Computed values

| crystal | symmetry | case | functional | result |
|---|---|---|---|---|
| cubic CdH6IrNa | F-43m | - | at 0 K, r²SCAN | largest linear electro-optic coefficient at constant strain 12.30 pm/V; clamped Pockels figure of merit n³r maximised over direction 121.4 pm/V; maximum ratio of clamped n³r to the dielectric constant in the field direction 6.18 pm/V |
| hexagonal IrNaS2 | P6_3/mmc | - | r2SCAN meta-GGA | calculated density 6.36 g/cm³; energy above the convex hull of competing phases 24 meV per atom; crystal binding energy relative to isolated atoms 4.37 eV/atom |
| rhombohedral GeO3Si | R-3 | - | rev-vdW-DF2 | net magnetic moment μ 0.0 μB/atom |
| trigonal HgI6LaNa | P3 | - | DFT (PBE) | calculated density 4.36 g/cm³; energy above the convex hull of competing phases 55 meV per atom; crystal binding energy relative to isolated atoms 2.51 eV/atom |
| cubic CRh3Th | Pm-3m | - | r²SCAN, for the best-conducting or the mean polarisation | lowest plasmon energy ħω_p (highest-conductivity or averaged polarization) 12.11 eV |
| orthorhombic Br2Cl4Tl4Zn | Pmn2_1 | - | r²SCAN+rVV10 | volume per atom 30 Å3/atom |
| beta-AlH4Li | - | compare: structure | PBE against the same structure | ΔE_PBE relative to the trial's reported lower-energy structure 27 meV per atom |
| rhombohedral LiS2Y | R-3m | - | r²SCAN+rVV10 | net magnetic moment μ 0.0 μB/atom |
| tetragonal Cd2PdPt | P4/mmm | - | r2SCAN meta-GGA | calculated density 12.89 g/cm³; energy above the convex hull of competing phases 3 meV per atom; crystal binding energy relative to isolated atoms 3.41 eV/atom; DOS(E_F) 0.23 per eV per atom |
| tetragonal SiVZr | P4/nmm | - | r2SCAN meta-GGA | calculated density 5.78 g/cm³; energy above the convex hull of competing phases -68 meV per atom; crystal binding energy relative to isolated atoms 5.82 eV/atom; DOS(E_F) 0.43 per eV per atom |
| CuHgSCl | Pmma | - | the Wannier-Mott model (on r²SCAN's masses and permittivity) | Wannier exciton Bohr radius a_X 10.9 Å; E_b (Wannier-Mott) 0.110 eV |
| Mg5Ga3 | I4/mcm | - | a learned potential, on a structure that the potential relaxed and DFT didn't | equilibrium volume V_0 from ML force field relaxation only (no DFT relaxation) 20.06 Å3/atom; energy of formation ΔE_f from a machine-learned interatomic potential at the geometry optimized with that potential rather than DFT -0.099 eV/atom; MLIP energy above competing phases (MLIP-relaxed structure, no DFT relaxation) 37 meV per atom |